{"formula": "additional rhodium atom in an amorphous SiBCN matrix containing 8% hydrogen", "case": "defect charge -1, E_F at mid-gap, mean over cells (lowest-energy site in each)", "xc": "DD-PBE0 on r2SCAN geometries", "remark": "not checked against measurements; the glass is a bond-switching model; the guest binds to a flaw of the glass in some cells; the glass settled further in some cells", "formation energy with μ_Rh set to the energy of an isolated Rh atom [eV]": -4.30}